DFT results

When the reaction Sn-O-H* + ZrCl4 → Sn-O-ZrCl3* + HCl (next cycle's ligand exchange; following O-H* + SnCl4 → O-SnCl3* + HCl and then O-SnCl3* + H2O → O-SnCl2(OH)* + HCl and then O-SnCl2(OH)* + H2O → O-SnCl(OH)2* + HCl and then O-SnCl(OH)2* + H2O → O-Sn(OH)3* + HCl; the grafted Sn is bonded to one O and one OH of the surface) on (101) surface of α-cristobalite SiO2 with 4.9 Q³ silanols per nm² (1.63 nm² cell) is calculated with r²SCAN+rVV10 (remark: this method missed its lab check on barriers; a lower path may exist; the starting surface has a lower form), the activation energy from the adsorbed state is 1.05 eV, the ETS relative to the separated reactants is -0.76 eV, the transition-state energy relative to the adsorbed products is 0.01 eV and the overall energy barrier including desorption (largest rise from any state to a subsequent one) is 1.46 eV. When the etch step (*Ge)2(*GeF)GeF + H2O(g) → (*Ge)2(*GeF)Ge(OH) + HF(g) (H2O replacing F) on Ge(100)-(2×1), with one F on each dimer atom (1.28 nm² cell) is calculated with RPBE//r²SCAN+rVV10 (remark: r2SCAN+rVV10 missed its lab check on barriers), the activation energy from the adsorbed state is 0.71 eV, the barrier height relative to the separated reactants is 0.53 eV, the transition-state energy relative to the adsorbed products is 0.42 eV and the overall energy barrier (largest increase from any state to a subsequent one, including desorption) is 0.71 eV. When the etch step (*Si)3SiH + NF2(g) → (*Si)3Si• + NHF2(g) (NF2• taking H) on H-Si(111) surface with each top Si atom singly terminated (1.15 nm² cell) is calculated with RPBE//r²SCAN+rVV10 (remark: r2SCAN+rVV10 missed its lab check on barriers; semilocal DFT tends to lower or remove radicals' barriers), the activation energy from the adsorbed state is 0.43 eV, the barrier height relative to the separated reactants is 0.50 eV, the transition-state energy relative to the adsorbed products is 0.29 eV and the overall energy barrier (largest increase from any state to a subsequent one, including desorption) is 0.50 eV. We ran HSE06-D3(BJ)//r²SCAN+rVV10 with a ωB97M-V cluster correction on the reaction I* + H* → HI(g) (recombinative desorption) at the two atoms of one dimer (Ge-I and Ge-H) on otherwise passivated Si(001)-(2×1):Cl surface (2.36 nm² cell) (remark: r2SCAN+rVV10 missed its lab check on barriers) and found that its activation energy is 1.84 eV, its transition-state energy relative to the adsorbed products is 0.21 eV and its overall energy barrier including desorption (largest rise from any state to a subsequent one) is 2.47 eV.